Q: What does r2SCAN meta-GGA give for monoclinic CdSiO3?
A: The shear elastic modulus is 42 GPa and the Young's modulus is 113 GPa.

Task: estimate the r2SCAN meta-GGA result for Bi2Ti2O7 (space group P21).
Answer: shear elastic modulus 52 GPa and Young's modulus 130 GPa

Q: What does r²SCAN+U give for GdTiMoO6 (space group Pmc2_1)?
A: The shear elastic modulus is 85 GPa and the Young's modulus is 219 GPa.

Task: estimate the r2SCAN meta-GGA result for YSc7O8 (space group Fm-3m).
Answer: shear elastic modulus 104 GPa and Young's modulus 264 GPa

Task: estimate the r2SCAN meta-GGA result for SrBi2O6 (space group P-31m).
Answer: shear elastic modulus 38 GPa and Young's modulus 98 GPa

Q: What does r²SCAN+U give for SrLaMoTcO6 (space group Pc)?
A: The shear elastic modulus is 77 GPa and the Young's modulus is 201 GPa.

Task: estimate the DFT (PBEsol) result for HfTi2Nb4Mo (space group R-3m).
Answer: shear elastic modulus 38 GPa and Young's modulus 106 GPa

Task: estimate the r²SCAN+rVV10 result for Ga2PSe (space group P-3m1).
Answer: shear elastic modulus 27 GPa and Young's modulus 68 GPa

Task: estimate the r2SCAN meta-GGA result for ThCN (space group C2/m).
Answer: shear elastic modulus 37 GPa and Young's modulus 99 GPa

Q: What does r2SCAN meta-GGA give for LaInBi2 (space group P2_1/m)?
A: The shear elastic modulus is 28 GPa and the Young's modulus is 72 GPa.

Task: estimate the r2SCAN meta-GGA result for Be2SiCN4 (space group I-42m).
Answer: shear elastic modulus 240 GPa and Young's modulus 563 GPa

Task: estimate the r²SCAN+rVV10 result for Be9Sb2SiTe8 (space group P-4m2).
Answer: shear elastic modulus 43 GPa and Young's modulus 105 GPa

Task: estimate the r2SCAN meta-GGA result for Hf5Ta7C8 (space group R3m).
Answer: shear elastic modulus 176 GPa and Young's modulus 427 GPa

Task: estimate the r2SCAN meta-GGA result for Al2O3 (space group Cm).
Answer: shear elastic modulus 92 GPa and Young's modulus 230 GPa
In experiments on Al2O3 (corundum, R-3c), the shear modulus is 163 GPa (polycrystal, 298 K). In experiments on Al2O3 (phase not stated), the Young's modulus is 390 GPa (fiber).

Q: What does r²SCAN+rVV10 give for δ-GeS2?
A: The shear elastic modulus is 13 GPa and the Young's modulus is 31 GPa.
Measurements on GeS2 (amorphous) find a shear modulus of 8.9 GPa and a Young's modulus of 20 GPa.

Q: What does r²SCAN+rVV10 give for Sn13Te10S3 (space group R3)?
A: The shear elastic modulus is 21 GPa and the Young's modulus is 51 GPa.

Task: estimate the r2SCAN meta-GGA result for Co4Ni3Pt (space group P4/mmm).
Answer: shear elastic modulus 88 GPa and Young's modulus 232 GPa

Q: What does DFT (PBEsol) give for Li2LaScCd2Sb4 (space group P-3m1)?
A: The shear elastic modulus is 26 GPa and the Young's modulus is 67 GPa.

Q: What does r2SCAN meta-GGA give for Ti3Sb4O12 (space group I-43d)?
A: The shear elastic modulus is 24 GPa and the Young's modulus is 56 GPa.

Q: What does r2SCAN meta-GGA give for YSc2Se3 (space group P-3m1)?
A: The shear elastic modulus is 40 GPa and the Young's modulus is 105 GPa.

Q: What does r2SCAN meta-GGA give for K3Bi2V3O12 (space group C2/c)?
A: The shear elastic modulus is 26 GPa and the Young's modulus is 65 GPa.

Task: estimate the r2SCAN meta-GGA result for Nb3C4 (space group Pm-3m).
Answer: shear elastic modulus 148 GPa and Young's modulus 374 GPa

Q: What does r2SCAN meta-GGA give for CaHf4TiCo4PtSb6 (space group P3m1)?
A: The shear elastic modulus is 67 GPa and the Young's modulus is 169 GPa.

Q: What does r2SCAN meta-GGA give for TaReB4 (space group P-6m2)?
A: The shear elastic modulus is 224 GPa and the Young's modulus is 540 GPa.

Task: estimate the r2SCAN meta-GGA result for Pt2SnO6 (space group Pm).
Answer: shear elastic modulus 46 GPa and Young's modulus 117 GPa

Q: What does r2SCAN meta-GGA give for Ta4CoSi (space group P4/mcc)?
A: The shear elastic modulus is 136 GPa and the Young's modulus is 341 GPa.

Q: What does r²SCAN+rVV10 give for AgBi5Te2 (space group R3m)?
A: The shear elastic modulus is 14 GPa and the Young's modulus is 36 GPa.

Q: What does r2SCAN meta-GGA give for Fe3Rh (space group Fm-3m)?
A: The shear elastic modulus is 87 GPa and the Young's modulus is 230 GPa.

Task: estimate the r²SCAN+rVV10 result for As2O2S (space group P1).
Answer: shear elastic modulus 8 GPa and Young's modulus 21 GPa

Q: What does r2SCAN meta-GGA give for Ag2ZnSnTe4 (space group I-4)?
A: The shear elastic modulus is 16 GPa and the Young's modulus is 42 GPa.

Q: What does r2SCAN meta-GGA give for ScZr4Os5 (space group R-3m)?
A: The shear elastic modulus is 108 GPa and the Young's modulus is 277 GPa.

Task: estimate the r²SCAN+U result for KBa7Fe2Ti3Nb3O24 (space group R3m).
Answer: shear elastic modulus 86 GPa and Young's modulus 214 GPa